According to r²SCAN-D4//ωB97X-D3(BJ), the gas-phase dissociative ionization e⁻ + WCl5(OSiMe3) → WCl5 + OSiMe3⁺ (rearranged) + 2 e⁻ (remark: not checked against measurements) has a thermochemical reaction threshold ΔE(0 K) of 9.82 eV.

At the transition-state theory with Eckart tunneling on r²SCAN-D4//ωB97X-D3(BJ) level, the gas-phase ligand exchange ZrHCl3 + SiH4 → ZrH2Cl2 + SiH3Cl (remark: not checked against measurements) shows a log10 of the high-pressure-limit rate constant (cm³ molecule⁻¹ s⁻¹) at 100 °C of -27.4, a log10 of the high-pressure-limit rate constant (cm³ molecule⁻¹ s⁻¹) at 200 °C of -24.4, a log10 of the high-pressure-limit rate constant (cm³ molecule⁻¹ s⁻¹) at 300 °C of -22.4 and a log10 of the high-pressure-limit rate constant (cm³ molecule⁻¹ s⁻¹) at 400 °C of -21.1.

At the r²SCAN+rVV10 level, the reaction O-H* + Mn(EtCp)2 → O-Mn(EtCp)* + EtCpH (first ligand exchange) on hydroxylated monoclinic HfO2(-111), with 2.3 terminal OH and 2.3 bridging OH per nm² (1.31 nm² cell) (remark: crowded by its periodic images) shows a Bader net atomic charge on the reacting H atom, transition state of 0.42 e and a Bader net atomic charge on the reacting Mn atom, transition state of 1.38 e.

According to harmonic transition-state theory on RPBE//rev-vdW-DF2, the reaction Rh(C2H4)2(Cp)* → Rh(C2H4)(Cp)* + C2H4* on Rh(111) precovered with 12.7 H per nm² (1.57 nm² cell) (remark: only an estimate, as no saddle converged; may be too fast, as any rise to the separated fragments isn't counted; the reactant is unbound in this method, so this means little) has a log₁₀ of the forward rate constant kf (s⁻¹) at 200 °C of 4.9, a log₁₀ of the forward rate constant kf (s⁻¹) at 300 °C of 6.7 and a log₁₀ of the forward rate constant kf (s⁻¹) at 400 °C of 7.9.

According to DD-RSH-CAM, Pd at the Ga position (Pd_{Ga}) in ordered Ga₀.₅Al₀.₅Sb (P4̄m2) (an ordered alloy) (remark: a further charge may be stable) has a lowest charge state that is stable of -2 e.

According to PBEsol on HSE06 geometries, the W–vacancy complex (W_{In}–V_{Ga}) in InGaZnO₄ (P2/m) (Ga and Zn ordered in rows, charge -1, spin 1/2, on the In site with 6 O at a mean 2.19 Å, about C1 symmetry, nucleus: In with 6 O at 2.12 to 2.26 Å, 3.34 Å from the atom with the most spin) (remark: sensitive to the k-mesh; the isotropic part lacks core polarization) has a Fermi contact hyperfine parameter a of ¹¹⁵In of 625 MHz and a ¹¹⁵In dipolar hyperfine coupling T (A∥ = A_iso + 2T) of 5.03 MHz.

According to HSE06, the Mg–vacancy complex (Mg_{Ga}–V_{As}) in GaAs (charge +1, spin 1/2, about C3v symmetry) (remark: this charge is never the stable one; not fully relaxed) has a total spin population on the As atoms of 0.21 electrons, a total spin population on the Ga atoms of 0.65 electrons and a total spin population on the Mg atoms of 0.14 electrons.

According to r²SCAN+rVV10, the reaction SiH2(g) + NH2* → NH(SiH3)* (insertion in a surface bond) at a surface In atom on H/InN(0001), with the reaction site excluded from the H coverage (H on three top atoms in four, a neighbouring In bears H, 1.30 nm² cell) (remark: not checked against measurements; a structure isn't fully relaxed; the surface rearranged as it relaxed) has an adsorption energy of the reactant before it reacts (negative values mean binding) of -3.83 eV and a ΔE_rxn from the separated reactants to the product of -3.07 eV.

At the r²SCAN+rVV10 level, the reaction Si-H + H2 → Si-H + H2 of one molecule with one Si-H bond in amorphous hydrogenated silicon carbonitride (a-SiCN:H) containing 21 at.% hydrogen (Si₄₆N₃₂C₂₆H₂₈ model) (at one 1.46 Å bond picked as typical, with the attacked Si bonded to 1 H and 3 N, and the leaving H to 1 Si, at the transition state) (remark: the glass is a bond-switching model; other bonds change too) shows a Bader charge on Si at the site of attack of 3.04 e, a QTAIM charge of the leaving H atom of -0.36 e, an AIM charge on the attacking hydrogen atom from the reactant molecule of -0.53 e and an atoms-in-molecules (AIM) net charge of the transferred hydrogen of 0.11 e.

At the HSE06-D3(BJ)//r²SCAN+rVV10 level, the reaction SnH2* → Sn* + H2(g) (elimination from an adsorbed fragment; the group's H leaves with one of its own H atoms) bridging neighbouring atoms of two dimers in one row (Ge and Ge) on otherwise clean Ge(001)-2×1 (2.56 nm² cell) (remark: not checked against measurements; a state with two lone dangling bonds may have a lower, spin-polarized form; the surface rearranged as it relaxed) shows an activation energy barrier (Ea) of 0.94 eV and a reverse activation energy from the adsorbed products of 0.73 eV.

At the DD-PBE0 on HSE06 geometries level, the F–La complex (F_{O}–La_{Zr}) in zircon (ZrSiO₄) (charge -1, spin 1/2, about Cs symmetry, nucleus: Zr with 7 O at 2.14 to 2.35 Å and 1 F at 2.38 Å, with the most spin) (remark: this charge is never the stable one) shows an atomic spin population (Voronoi partitioning) of 0.731 electrons.

According to transition-state theory on r²SCAN+rVV10, a single Zn adatom on the Ag(111) surface (remark: this method missed its lab check on barriers; only a scale, as the barrier is under 3 kT) has a site-to-site jump frequency per path along the easiest direction at 25 °C of 1.1e+11 s⁻¹, a site-to-site jump frequency per path along the easiest direction at 100 °C of 1.9e+11 s⁻¹, a site-to-site jump frequency per path along the easiest direction at 250 °C of 3.5e+11 s⁻¹ and a site-to-site jump frequency per path along the easiest direction at 400 °C of 4.8e+11 s⁻¹.

According to r2SCAN, an O atom (neighbours Ga at 1.87 Å (which has 4 O), Zn at 1.92 Å (4 O), Zn at 1.97 Å (4 O), Zn at 2.06 Å (4 O)) in amorphous In-Ga-Zn-O (In:Ga:Zn = 1:2:1) (defect-free, quenched sample 7) (remark: not checked against measurements; a learned potential made the glass) has an initial-state O 1s core-level shift (CLS) from the mean O binding energy in the defect-free film of 0.83 eV.

According to r²SCAN+rVV10, the reaction GeH3SiH3(g) + H* → GeH3* + SiH4(g) (exchange with a surface group; the molecule's Ge atom gives one of its own H atoms to the leaving group, and takes the surface's) at a surface Si atom on H-passivated Si(001)-2×1 (2.36 nm² cell) (remark: not checked against measurements) has a ΔE_ads of the pre-reaction complex (negative when bound) of -0.36 eV, a ΔE_rxn (separated reactants → separated products) of -0.29 eV, an energy of reaction with all products still adsorbed, relative to the isolated reactants of -0.44 eV and a desorption energy of the gas-phase product of 0.15 eV.

According to r²SCAN+rVV10, a C atom (in a molecule with no bond to the surface; bonded to 2 H and 2 C; one of 2 alike) of intact adsorbed BuNH2 on α-cristobalite SiO₂(101) slab terminated by 2.4 Me3SiO and 2.4 OH groups per nm² of surface (coverage 0.61 per nm²) (remark: one of several forms of this termination) has a d(C–H) of 1.10 Å, a C-C bond distance of 1.52 Å and a height z (z = 0 at the top heavy atom of the adsorbate-free surface) of 0.0 Å.

According to G0W0@ωB97X-D3(BJ)//ωB97X-D3(BJ), gaseous CoCp(CNMe) (name: (cyclopentadienyl)(methyl isocyanide)cobalt) (remark: not checked against measurements) has an electron binding energy of occupied level 1, numbered downward from the highest with degenerate levels taken together of 6.3 eV, an electron binding energy of occupied level 2, numbered downward from the highest with degenerate levels taken together of 6.7 eV, an electron binding energy of occupied level 3, numbered downward from the highest with degenerate levels taken together of 6.8 eV, an electron binding energy of occupied level 4, numbered downward from the highest with degenerate levels taken together of 6.9 eV, an electron binding energy of occupied level 5, numbered downward from the highest with degenerate levels taken together of 7.1 eV and an electron binding energy of occupied level 6, numbered downward from the highest with degenerate levels taken together of 7.9 eV.

At the HSE06 ΔSCF level, a Si atom (bonded to 1 O at 1.64 Å and 3 Si at 2.35 to 2.37 Å; bonded to the added O; 1.1 Å into the Si0.75Ge0.25 from the interface) at an N dangling bond (backed by two Si) with O in place of the N (charge 0; 0.1 Å into the amorphous SiO2 from the interface) in a stack of nitrided SiO₂ on Si₀.₇₅Ge₀.₂₅(110) with the in-plane lattice constant of Si (remark: atoms' shifts narrowly missed their lab check; one small model of the interface; the frozen core made Si's shifts 12% too large in test molecules) shows a Si 2p core-level shift relative to the mean binding energy inside defect-free Si₀.₇₅Ge₀.₂₅ of 0.73 eV.

At the r2SCAN level, the F–In complex (F_{N}–In_{Ga}) in GaN (charge 0) shows an atoms-in-molecules (AIM) charge of one gallium atom 3.3 Å from the defect's center of 1.62 e, an atoms-in-molecules (AIM) charge of one nitrogen atom 3.3 Å from the defect's center of -1.61 e, a N Bader charge averaged over 2 atoms located 3.4 Å from the center of the defect of -1.60 e, an atoms-in-molecules (AIM) charge of one nitrogen atom 3.5 Å from the defect's center of -1.60 e and a Ga Bader charge averaged over 3 atoms located 3.9 Å from the center of the defect of 1.62 e.

At the RPBE//rev-vdW-DF2 level, SiH₃SiH₂ on Mo(321) with 6.3 preadsorbed Br atoms per nm² (1.11 nm² cell) (remark: the same calculation in rev-vdW-DF2 missed its lab check on clean surfaces; the layer rearranges into a higher form than its reference, and a lower one may exist) shows a ΔE_form (ref. SiH₄(g) and H₂(g)) of -0.13 eV.

According to r2SCAN, C on Si's site next to a vacancy of N in beta-Si3N4 (P63/m) (on the N site with 3 Si neighbours at a mean 1.74 Å, net spin 0 μB at charge -1 and 1 μB at charge -2, in a metastable form at charge -1) (remark: such barriers missed their lab check, and real ones can be far lower) has a classical e⁻ capture barrier (CCD curve crossing, q_initial = -1) of 0.34 eV, a Marcus barrier for electron capture in charge state -1 of 0.32 eV, a ΔEb for hole capture, q = -2 (classical, from potential energy curves along the configuration coordinate) of 2.49 eV and a Marcus hole-capture barrier, q = -2 of 1.68 eV.

According to r²SCAN+rVV10, the etch reaction ScF3(s) + 3 iPrOH(g) → Sc(OiPr)3(g) + 3 HF(g) of bulk ScF3 (Pm-3m) has an energy change of the overall reaction per etched atom of 5.37 eV.

According to PW6B95-D3(BJ)//ωB97X-D3(BJ), the gas-phase ligand-exchange reaction Sn(C₂H₅)Cl₃ + Zn(C₂H₅)₂ → Sn(C₂H₅)₂Cl₂ + Zn(C₂H₅)Cl (remark: not checked against measurements) has an enthalpy of activation at 298 K (singlet pathway, from separated reactants) of 11.5 kJ mol⁻¹.

According to HISS, interstitial hydrogen near the SiO₂/Si(001) heterointerface (0.4 Å into the amorphous SiO2 from interface 1, bonded to 1 O at charge +1, bonded to 1 Si at charge -1) (remark: one site in one model; a metastable level in HSE06; its rebonding leaves an atom further out short of a bond; the same calculation in HSE06 missed its lab check) has an Et − Ev (+1/0), Si of 1.11 eV and an Et − Ev (0/-1), Si of 1.02 eV.

According to LAK on r²SCAN geometries, an O atom (bonded to 3 In; 2.87 Å from the defect) at an O vacancy (charge 0; the missing O was bonded to 3 In; nearest metals In at 1.8 Å, In at 1.9 Å, In at 2.2 Å, Zn at 3.4 Å and Zn at 3.5 Å) in amorphous In-Zn-O with In:Zn = 5:1 (remark: such values missed their lab check; a learned potential made the glass; it may ionize in a larger cell; includes a lasting rearrangement of the glass; the sign means little, as η is near 1) has a ¹⁷O NMR quadrupolar coupling parameter C_Q of 2.65 MHz.

According to r²SCAN ΔSCF on r²SCAN+rVV10 geometries, an O atom (bonded to C and Sn) of intact adsorbed Sn(OMe)4 on clean Cu(111) (coverage 1.14 per nm²) (remark: not checked against measurements; partly dissociated, with a bond stretched by over 18%) has an initial-state part of the O 1s shift (relative to O bonded to C and Sn in gaseous Sn(OMe)4, after adding the adsorbate-free surface's work function) of 0.21 eV.

According to r²SCAN on HSE06 geometries, the Al–Cl complex (Al_{Zr}–Cl_{O}) in monoclinic ZrO₂ (P2₁/c) (charge +1, spin 1/2, on the O site with 3 Zr at a mean 2.09 Å, about C1 symmetry, nucleus: O with 3 Zr at 2.06 to 2.17 Å, 2.65 Å from the atom with the most spin) (remark: this charge is never the stable one) has an atomic spin population (Voronoi partitioning) of 0.085 electrons.

At the HSE06 ΔSCF on r²SCAN+rVV10 geometries level, a surface Al atom (bonded to 4 O; 3.0 Å below the adsorbate-free surface's top heavy atom) beside the adsorbed product of the step O-H* + InMe3 → O-InMe2* + CH4 on am-Al₂O₃ with a surface OH concentration of 7.2 per nm² (coverage 0.90 per nm²) (remark: its lab check passed, but had no case like this; one small patch, and a learned potential made the glass; the surface is metastable, as it has a lower form; its calibration, in a metal, may not carry over; the product may have lower forms) shows a BE(Al 2p3/2) relative to E_vac of the surface prior to adsorption (single-line experimental calibration) of 79.62 eV.

At the ωB97M-V/SMD//B3LYP-D4 with 12 explicit outer waters and a learned potential's vibrations level, the aqueous conversion of [VO(C6H4O2)(OH)2]⁻ (square pyramidal, singlet, ligand bound by 2 phenolic O) to [VO2(C6H5O2)(OH)]⁻ (tetrahedral, singlet, ligand bound by 1 phenolic O, protonated at phenolic O) (balanced by liquid water; ligand, in any protonation state: catecholate) (remark: not checked against measurements; unsure by about 10 kJ/mol) shows a standard Gibbs energy change at 25 °C of 5.0 kJ mol⁻¹.

According to r²SCAN on HSE06 geometries, the F–Y complex (F_{O}–Y_{Hf}) in ordered Hf₀.₅Zr₀.₅O₂ (Pc) (polar orthorhombic phase, Hf and Zr in alternate (001) planes, charge -1, spin 1/2, on the O site with 1 Hf and 2 Zr at a mean 2.11 Å, about C1 symmetry, nucleus: Hf with 7 O at 2.05 to 2.25 Å, 3.23 Å from the atom with the most spin) (remark: this charge is never the stable one) has an atomic spin population (Voronoi partitioning) of 0.091 electrons.

At the HSE06 ΔSCF on r²SCAN+rVV10 geometries level, a surface In atom (bonded to 5 O, and to O of the adsorbate; 1.2 Å below the adsorbate-free surface's top heavy atom; one of 2 alike) beside intact adsorbed hexafluoroacetylacetone (enol) on clean bixbyite In₂O₃(111) surface (coverage 0.56 per nm²) (remark: its lab check passed, but had no case like this) shows a ΔEB(In 3d5/2) relative to the substrate line of 0.13 eV.

At the LC-ωPBE-D3(BJ)/SMD//B3LYP-D4 level, Si–Ge bond cleavage in Si(GeH₃)₂(OH)-GeH₃ (a cluster model of SiGe) by HF together with H₃O⁺ in aqueous solution (3 further explicit waters, etchant at 1 mol/L, its parts already together, associative path) (remark: this method missed its lab check; in ωB97M-V/SMD it lies below a neighboring minimum, so is no barrier from that side) shows a relative free energy of TS3 (2 H transfers, 25 °C, isolated reactants = 0) of 98.9 kJ mol⁻¹.

At the r2SCAN level, the As–H complex (As_{B}–Hᵢ) in zinc blende BAs (charge +1) (remark: such values missed their lab check, which had only other elements; one k-point can split like atoms by about 0.3 eV) shows an initial-state B 1s core-level binding energy shift relative to the pristine crystal for an atom 2.1 Å from the defect center of 0.25 eV, an initial-state B 1s core-level shift (CLS) in binding energy vs. pristine bulk, mean over 2 atoms 2.2 Å from the defect centre of 0.26 eV, an initial-state B 1s core-level shift (CLS) in binding energy vs. pristine bulk, mean over 3 atoms 3.9 Å from the defect centre of 0.27 eV and an initial-state B 1s core-level shift (CLS) in binding energy vs. pristine bulk, mean over 5 atoms 4.1 Å from the defect centre of 0.49 eV.